## Ni6Mg4Ge2AsO16 in R3m
DFT-r2SCAN results
volume: 9.9 Å³/atom

## Li2Ba3Zr(PO4)4 in P-3
DFT-r2SCAN results
volume: 14.4 Å³/atom

## Ni2Cs2O3 in C2/m
DFT-r2SCAN results
volume: 24.7 Å³/atom

## Sn2In2Pt15Th in P2/m
DFT-r2SCAN results
volume: 16.8 Å³/atom

## HfPbN2 in R-3m
r2SCAN+rVV10 results
volume: 14.4 Å³/atom

## Al3Be17Co4 in P-43m
DFT-r2SCAN results
volume: 8.6 Å³/atom

## Ir2Ba3O9 in P63/mmc
DFT-HSE06 results
volume: 14.7 Å³/atom

## Ni8CuF24 in Pmmm
DFT-r2SCAN results
volume: 11.4 Å³/atom